Crystal  Symmetry  System  Functional  Remark  Result
polar orthorhombic (Pca21) ZrO2 with Y on 6.25% of the cation sites and Nb on 6.25% of the cation sites  -  (001) film at -2% biaxial strain, one quasi-random Zr28Y2Nb2O64 cell  r2SCAN meta-GGA  not checked against measurements  ⟨ε^S⟩, static relative permittivity 25.0; out-of-plane static dielectric constant at fixed strain 27.6; one third of the trace of the optical dielectric tensor 5.08; clamped static relative permittivity along a (long axis) 21.3; κ along b (static, fixed strain) 26.0; κ along the polar axis c (static, fixed strain) 27.6
reaction Ru(CH2CHCHCH2)(PhEt)* → Ru(CH2CHCCH2)(PhEt)* + H* on Ru(10-15)  -  PhEt: ethylbenzene  optB88-vdW//rev-vdW-DF2  the same calculation in rev-vdW-DF2 missed its lab check  ETS − EIS, with the adsorbed reactant as initial state 0.78 eV; Ea,app (from the gas-phase reactant) -3.67 eV
TiCp2Cl2 adsorbed on α-cristobalite SiO2(101) with 4.9 single silanols per nm²  -  undissociated, 0.61 molecules/nm²  r2SCAN+rVV10  -  length of the shortest O-H···Cl H-bond, measured from the surface H atom to the acceptor 2.18 Å; largest adsorption-induced change in Ti-Cl bond length 0.039 Å; largest adsorption-induced change in Ti-C bond length -0.025 Å
cubic zinc-blende GaN with 33.3% of the cations substituted by Nd  -  cell and ions relaxed to zero stress, single Ga32Nd16N48 SQS cell  DFT (PBEsol)  not checked against measurements; sensitive to the k-mesh or electronic state  energy difference from the wurtzite phase, E − E_wurtzite 51.6 meV per formula unit
P at the coincidence interface of Mo(110) with Ru(0001)  -  one solute atom per 1.05 nm², matched at 15:16 surface cells, rotated by 24.7°, Ru strained by 3% and 0.9%  r2SCAN meta-GGA  not checked against measurements; an idealized interface, with no sites tried inside the Ru  ΔE_seg^s, bulk Mo substitutional site → Mo fracture surface (negative if segregation is favored) -2.47 eV
Al substituting for Zr in a TiN(001)/monoclinic ZrO2(010)/TiN(001) stack  -  2.4 Å from the terminating plane of the electrode at interface 1, local bonding 1 N + 6 O, density per area 9.2×10¹³ cm⁻²  LAK  one site in one model; not checked against measurements  E_f at the electrode Fermi level, relative to fcc Al and hcp Zr 1.88 eV
amorphous In-Ga oxide (In:Ga = 1:1)  -  O atom (bonded to 4 In; 2.49 Å from the defect) at an O vacancy holding two H (charge +2; as one H on metal and a hydroxyl; the missing O was bonded to 2 In and 1 Ga; nearest metals Ga at 1.9 Å, In at 2.3 Å, In at 2.3 Å, Ga at 3.6 Å and In at 3.7 Å)  r2SCAN meta-GGA  not checked against measurements; a learned potential made the glass; without the cell's charged background, about 0.2 eV higher per unit of positive charge; with the core hole its sign may differ  O 1s XPS binding energy shift (initial-state approximation) referenced to the mean of all O sites in the defect-free film 0.88 eV; O 1s BE shift (initial state only, same atom, defective minus pristine) 0.74 eV
reconstructed, initially clean β-Ga2O3(010) slab with 2 F substituted for each of 7.3 O atoms per nm²  -  lateral cell area of 1.37 nm²  rev-vdW-DF2//r2SCAN+rVV10  a rebuilt layer, which a real surface needn't reach  modification-induced vacuum level shift, measured against the potential deep inside the slab 0.39 eV
the gas-phase dissociative ionization e⁻ + WF2 → WF + F⁺ + 2 e⁻  -  -  ωB97M-V//ωB97X-D3(BJ)  not checked against measurements; a ground state's spin is unsure  minimum energy thermochemically required for the reaction at 0 K 24.04 eV
alpha-Al2O3  R-3c  Au at the Al position, defects of charge +2 at 1 × 10²⁰ cm⁻³, no scattering by free electrons or holes  PBEsol (partly with r2SCAN force constants) + T-matrix and Boltzmann transport  the same calculation in r2SCAN missed its lab check on dopants that give free carriers  mode-averaged phonon scattering rate at 2 THz due solely to defect-induced mass disorder 6.2 ns⁻¹; mode-averaged phonon scattering rate at 3 THz due solely to defect-induced mass disorder 130 ns⁻¹; mode-averaged phonon scattering rate at 4 THz due solely to defect-induced mass disorder 460 ns⁻¹; mode-averaged phonon scattering rate at 6 THz due solely to defect-induced mass disorder 72 ns⁻¹; mode-averaged phonon scattering rate at 8 THz due solely to defect-induced mass disorder 66 ns⁻¹; mode-averaged phonon scattering rate at 12 THz due solely to defect-induced mass disorder 39 ns⁻¹
gaseous ZnMe⁻  -  singlet, anion of: methylzinc  ωB97X-D3(BJ)  -  Zn partial atomic charge (Hirshfeld) -0.47 e; net Hirshfeld charge on the Me ligand -0.53 e
amorphous SiOₓ with x = 1.5 (modelled as Si44O66)  -  reaction Si-Si + H2O → Si-OH + H-Si of one molecule with one Si-Si bond, at one 2.33 Å bond picked as typical, with the attacked Si bonded to 3 O and 1 Si, and the leaving Si to 1 O and 3 Si at angles of 104°, 108° and 114° to the bond, with the molecule beside it, before it reacts  r2SCAN+rVV10  the glass is a bond-switching model  interatomic distance between the attacked and leaving silicon atoms 2.32 Å; distance from the molecule-derived O to the attacked Si site 2.84 Å; O–H distance (O from the molecule, H the transferred atom) 0.97 Å; distance d(Si–H) between the leaving and transferred atoms 3.12 Å
hydroxylated monoclinic HfO2(001), with 7.6 bridging OH per nm²  -  band of the Hf-Cl stretch of Cl bonded to Hf (2 modes per cell) at the reacting site after the step O-H* + HfCl4 → O-HfCl3* + HCl, 1.1 nm² cell  r2SCAN+rVV10  such values missed their lab check in r2SCAN+rVV10; the product may have lower forms  position of the band's lowest-lying mode in the harmonic approximation 318 cm-1; max. harmonic freq. in the band 338 cm-1; harmonic vibrational wavenumber for light polarised along the surface normal 334 cm-1; harmonic frequency for in-plane polarization 328 cm-1
amorphous In-Ga-Zn oxide (In:Ga:Zn = 3:1:1)  -  In atom (neighbours O at 2.00, 2.05, 2.08 and 2.14 Å; nearest metal Zn at 2.86 Å; 2.61 Å from the defect) at interstitial H (charge +1; as a hydroxyl; nearest metals In at 2.6 Å, In at 2.7 Å, In at 2.8 Å, Ga at 2.8 Å and In at 3.0 Å)  HSE06 on r2SCAN geometries  such values missed their lab check, which had only other elements; a learned potential made the glass  ¹¹⁵In quadrupolar coupling constant C_Q -319 MHz; quadrupole asymmetry parameter η 0.45
solid Re(C5H5)(CO)3  -  molecular crystal, space group P21/c, 4 formula units per primitive cell, hypothetical packing copied from the Mn analogue  rev-vdW-DF2  -  mean Re–C bond distance 2.169 Å; shortest intermolecular O···H distance 2.35 Å; shortest intermolecular C···H distance 2.81 Å; shortest intermolecular O···C distance 3.19 Å; shortest intermolecular Re···C distance 4.18 Å
Si  -  substitutional Cu, charge 0, spin 1/2, about Cs symmetry, nucleus: Si with 4 Si at 2.36 to 2.37 Å, 4.46 Å from the atom with the most spin, mean of 2 alike  r2SCAN on HSE06 geometries  not the lowest state that a search found; not HSE06's ground state; may be spin-contaminated; sensitive to the k-mesh; rough, as it's sensitive to the k-mesh; the isotropic part lacks core polarization  isotropic ²⁹Si hyperfine parameter A_iso -13.7 MHz; ²⁹Si anisotropic HFCC A_aniso (A∥ = A_iso + 2A_aniso) -3.31 MHz